* P6$_3$/mmc MoTe$_2$(0001)/I4/mmm Ba$_2$ZrS$_4$(001) interface: r²SCAN+rVV10 work of separation 0.346 J/m², shortest distance across 3.49 Å, interface dipole 0.287 eV